Computed values

tetragonal ZrO<sub>2</sub>, under biaxial strain of -4.5% in the (100) plane, other dimensions fixed by RPBE -> mean electron effective mass 0.78 electron masses
Zr<sub>3</sub>Si<sub>5</sub>C<sub>8</sub> (space group P-4) by PBE -> mean electron effective mass 0.46 electron masses
ordered AlAs<sub>0.5</sub>Sb<sub>0.5</sub> (space group R3m) by PBE -> mean electron effective mass 0.09 electron masses
ZrGeSi<sub>2</sub>O<sub>8</sub> (space group C2) by PBE -> mean electron effective mass 0.67 electron masses
1T-HfS<sub>2</sub> (space group P-3m1), under +3.38% shear between [1-100] and [0001] by LDA (remark: doubtful) -> mean electron effective mass 0.51 electron masses
Al4PAs2Sb (space group Aem2) by PBE (remark: doubtful) -> mean electron effective mass 0.28 electron masses
monoclinic Ag<sub>3</sub>VO<sub>4</sub> by revTPSS -> mean electron effective mass 1.22 electron masses
InI, atomically thin sheet, uniaxial strain of +0.5% in the sheet plane, transverse to the shortest primitive vector by PBE (remark: doubtful) -> mean electron effective mass 0.24 electron masses
RbKPtI6 (space group F-43m), +1.5% uniaxial strain along [111] by PBEsol (remark: doubtful: the gap is so narrow that the bands may be inverted) -> mean electron effective mass 0.28 electron masses
Al2ScN3 (space group P3m1), +3% uniaxial strain along [1-100] by PBEsol -> mean electron effective mass 0.81 electron masses
BiSbSeTe<sub>2</sub>, atomically thin sheet, uniaxial strain of +3.2% in the sheet plane, transverse to the shortest primitive vector by PBE -> mean electron effective mass 0.09 electron masses
Ba<sub>2</sub>BiNbO<sub>6</sub> (space group Amm2) by r²SCAN (remark: doubtful) -> mean electron effective mass 3.55 electron masses
InSn<sub>2</sub>NbO<sub>6</sub> (space group P4/mmm) by PBEsol (remark: doubtful) -> mean electron effective mass 0.43 electron masses
InSc<sub>2</sub>AlN<sub>4</sub> (space group P-4m2), (001) in-plane biaxial strain of +0.75% by LDA -> mean electron effective mass 0.34 electron masses
WS<sub>2</sub> (space group P6<sub>3</sub>/mmc) by PBE -> mean electron effective mass 0.50 electron masses
barium strontium hafnium oxide BaSrHf2O6 (space group Pmm2, orthorhombic), at a pressure of 3 GPa by GLLB-SC -> mean electron effective mass 0.54 electron masses
PbZrO3 (space group P4mm) by PBE -> mean electron effective mass 0.32 electron masses
H2ZrMoO6 (space group R-3) by r²SCAN -> mean electron effective mass 0.68 electron masses
Ba2ZrSnO6 (space group P4/mmm), -3% uniaxial strain along [001] by PBEsol -> mean electron effective mass 0.32 electron masses
GeSn<sub>2</sub>ZnO<sub>4</sub> (space group Imm2), external pressure of 3 GPa by r²SCAN+rVV10 -> mean electron effective mass 0.32 electron masses
BiSb<sub>3</sub>Te<sub>6</sub>, atomically thin sheet by GLLB-SC -> mean electron effective mass 0.11 electron masses
BaAl<sub>2</sub>HfO<sub>6</sub> (space group R32) by r²SCAN -> mean electron effective mass 0.60 electron masses
PbAg<sub>2</sub>O<sub>2</sub> (space group I4<sub>1</sub>/amd) by r²SCAN -> mean electron effective mass 0.32 electron masses
Pb<sub>6</sub>SSe<sub>3</sub>Te<sub>2</sub> (space group Pm), +3% strain along the [001] axis, no transverse cell relaxation by PBEsol (remark: doubtful: the gap is so narrow that the bands may be inverted) -> mean electron effective mass 0.14 electron masses